Calculated properties

r2SCAN+U+rVV10 gives Tl2Mn3Cl8 [C2/m] (remark: without LO-TO splitting) an ω_max(Γ) of 251 cm^-1.